Calculated properties

[r²SCAN] AgPd5S8 [F-43m]: formation energy = -0.3 eV/atom
[r²SCAN] GeS2 [I-42d], neutral S vacancy, S-rich: formation energy = 1.6 eV
[r²SCAN] monoclinic N₆TaZr₅ [C2/m]: formation energy = -1.8 eV/atom
[HSE] NdVO3 [Pnma]: density = 6.84 g/cm³, energy above competing phases = -89 meV/atom; vs expt.: density = 6.868 g/cm³ (perovskite, from unit-cell volume)
[r2SCAN+rVV10] monoclinic Cd₇Cu₁₆S₁₆Sn₈Te₁₆W [Cm], (001) surface plane: surface energy = 0.5 J/m2
[r2SCAN+rVV10] monoclinic BiHf₂ [C2/m]: formation energy = -0.2 eV/atom
[r²SCAN] hexagonal Ga₃Ti₅Zn [P6₃/mcm]: shear modulus = 79 GPa, Young's modulus = 195 GPa
[r²SCAN] triclinic CuLu₇O₃₂Y₈ [P1], (11̄1) surface plane (remark: may be polar): surface energy = 1.2 J/m2
[r²SCAN] Cu3Ru4O12 [Im-3], (110) surface: surface energy = 1.4 J/m2
[r²SCAN] monoclinic BLa₂Pt₄ [C2/m], (203̄) surface plane: work function = 3.3 eV
[r2SCAN+U] monoclinic Cu₈MgO₁₆Sr₇ [Cm]: formation energy = -1.9 eV/atom
[G₀W₀@r2SCAN (with r2SCAN's spin-orbit coupling added)] chalcopyrite magnesium silicon arsenide: computed least direct gap by G0W0 with spin-orbit coupling = 2.07 eV, computed excess of the least direct gap over the band gap by G0W0 with spin-orbit coupling = 0.00 eV
[r2SCAN+U] triclinic Mo₁₅O₄₈SY₁₆ [P1]: largest atomic moment = 1.70 μB, magnetisation = 0.02 T, lead of parallel spins over the best other order = -51 meV per magnetic atom
[r²SCAN] rhombohedral Pd₄Zr₃ [R3̄], (101̄0) surface plane: surface energy = 1.6 J/m2
[r2SCAN+rVV10] monoclinic Ga₁₅MoSi₈Te₈ [C2]: volume = 25 Å³/atom
[r2SCAN+U] monoclinic Fe₃Li₄NiO₁₆P₄ [Pm], neutral point defect V_O, under oxygen-rich conditions: formation energy = 4.9 eV